Calculated properties

| Formula | Symmetry | System | Method | Remark | ΔE_sub [eV] |
|---|---|---|---|---|---|
| Ba4ZnIn2 | I4/mmm, #139 | Pb substituting for In, 1 out of 8 | r2SCAN+SOC | doubtful: it includes the strain energy of another functional's geometry | -0.70 |
| AsS2 | P21, #4 | Ga substituting for S (site 3 of 8), 1 out of 16 | OFR2 | doubtful: it includes the strain energy of another functional's geometry | 0.65 |
| Sr3MnN3 | Cmcm, #63 | Pt substituting for Mn, 1 out of 4 | r2SCAN+rVV10 | - | 2.26 |
| orthorhombic CuGeO3 | Pmma | Al substituting for Cu, 1 in 8 | BEEF-vdW | not the ground state; doubtful: it includes the strain energy of another functional's geometry | -5.75 |
| NbAu2 | P6/mmm, #191 | Sc substituting for Nb, 1 out of 9 | OFR2 | doubtful: it includes the strain energy of another functional's geometry | -1.70 |
| Fe6B2Si | Immm, #71 | Mn substituting for Fe (10-fold site), 1 out of 24 | DFT (PBEsol) | doubtful: the cells may be in different spin or electronic states, so their differences needn't come from the stated change | -0.02 |
| LiBr | P42/mnm | S substituting for Br, 1 in 16 | DFT (PBEsol) | - | 2.97 |
| δ-Pd2Al3 | P-3m1 | Ca substituting for Pd, 1 in 18 | r2SCAN+SOC | doubtful: it includes the strain energy of another functional's geometry | 3.86 |
| TeO3 | R-3c, #167 | Ir substituting for Te, 1 out of 8 | r2SCAN meta-GGA | - | 2.41 |
| In2Ga2N3As | R3m, #160 | Pb substituting for In (4-fold site), 1 out of 8 | PET-OMat-S (machine-learned potential) | - | 1.85 |
| AlNbCN | P3m1, #156 | Cl substituting for C, 1 out of 9 | DFT (PBEsol) | - | -0.66 |
| ScRhAu2 | P4/mmm | Lu substituting for Sc, 1 in 8 | PET-OMAD-S (machine-learned potential) | - | 0.46 |
| Zr2WTiTe8 | P-1, #2 | Sc substituting for Zr, 1 out of 6 | rVV10 | - | -0.45 |
| Pd5AuIn3 | P63/mcm, #193 | Zn substituting for Pd (14-fold site), 1 out of 20 | DFT (PBEsol) | - | 0.15 |
| MgZn3Se4 | P-43m, #215 | P substituting for Se, 1 out of 16 | optB88-vdW | doubtful: it includes the strain energy of another functional's geometry | 2.23 |
| Pb8S3Se3Te2 | Pm, #6 | Al substituting for Pb (site 1 of 8), 1 out of 16 | DFT-LDA | - | 0.06 |